Task: estimate the BLYP result for TaMoRuCo4Rh [Amm2, orthorhombic].
Answer: density of states within about 0.2 eV of the Fermi energy 0.826 states/eV per atom

Q: What does HSE06 give for Sc3CoGa3Ge2 [P-62m, hexagonal] (uniaxial [1-100] strain of +1.5%)?
A: The density of states within about 0.2 eV of the Fermi energy is 0.210 states/eV per atom, the ΔE vs. the undeformed cell is 1.894 meV/atom and the uniaxial tensile stress (negative in compression) is 2.406 GPa.

Task: estimate the MS2 result for VAu [P21/m, monoclinic] (remark: doubtful).
Answer: density of states within about 0.2 eV of the Fermi energy 0.770 states/eV per atom and mean Fermi velocity ⟨v_F⟩ 3.238 10⁵ m/s

Task: estimate the r2SCAN+D3(BJ) result for 6R-TaSe2 [R3m] (-0.5% uniaxial strain along [11-20]).
Answer: density of states within about 0.2 eV of the Fermi energy 0.597 states/eV per atom, ΔE vs. the undeformed cell 0.247 meV/atom and uniaxial tensile stress (negative in compression) -0.744 GPa

Q: What does PBEsol give for KCaNb2O6 [Cmmm, orthorhombic]?
A: The density of states within about 0.2 eV of the Fermi energy is 0.177 states/eV per atom.

Task: estimate the r2SCAN result for Ca2HfSc3Ir4 [C222, orthorhombic].
Answer: density of states within about 0.2 eV of the Fermi energy 0.418 states/eV per atom

Q: What does OFR2 give for Mo3Rh4Ni [Cmm2, orthorhombic]?
A: The density of states within about 0.2 eV of the Fermi energy is 0.998 states/eV per atom.

Q: What does N12 give for ReAu3Cu [C2/c, monoclinic]?
A: The density of states within about 0.2 eV of the Fermi energy is 0.934 states/eV per atom, the spin polarisation near the Fermi level is -6.59 % and the largest on-site spin moment is 0.746 Bohr magnetons.

Task: estimate the HSE06 result for Ga4SbBi3 [R3m, rhombohedral].
Answer: density of states within about 0.2 eV of the Fermi energy 0.021 states/eV per atom

Task: estimate the LDA result for HfZnGa2 [P4/mmm, tetragonal].
Answer: density of states within about 0.2 eV of the Fermi energy 0.256 states/eV per atom and mean Fermi velocity ⟨v_F⟩ 8.949 10⁵ m/s

Q: What does BEEF-vdW give for Au3Cu2 [P-3m1, trigonal] (uniaxial [11-20] strain of +3.6%)?
A: The density of states within about 0.2 eV of the Fermi energy is 0.307 states/eV per atom and the uniaxial tensile stress (negative in compression) is 0.157 GPa.

Q: What does r2SCAN give for CdAg4As2 [R-3m, rhombohedral] (constrained to the MgAg4As2 lattice)?
A: The density of states within about 0.2 eV of the Fermi energy is 0.165 states/eV per atom.

Q: What does LAK give for Ta2Cr3C2N3 [P3m1, trigonal] (constrained to the Ta2Mo3C2N3 lattice)?
A: The density of states within about 0.2 eV of the Fermi energy is 0.321 states/eV per atom.

Q: What does PBEsol give for Na2ScTiO4 [P2/m, monoclinic] (+0.8% equibiaxial strain in (001))?
A: The density of states within about 0.2 eV of the Fermi energy is 0.375 states/eV per atom, the spin polarisation near the Fermi level is 76.70 %, the largest on-site spin moment is 0.725 Bohr magnetons, the ΔE vs. the undeformed cell is 1.132 meV/atom and the mean in-plane stress (negative in compression) is 2.309 GPa.

Q: What does LDA give for Mo2IrO6 [P-3m1, trigonal] (at a pressure of 7.5 GPa) (remark: not the ground state)?
A: The density of states within about 0.2 eV of the Fermi energy is 0.455 states/eV per atom, the spin polarisation near the Fermi level is -46.43 % and the largest on-site spin moment is 1.541 Bohr magnetons.

Q: What does r2SCAN give for Mg2Hg2S3Te [Pmmm, orthorhombic]?
A: The density of states within about 0.2 eV of the Fermi energy is 0.150 states/eV per atom.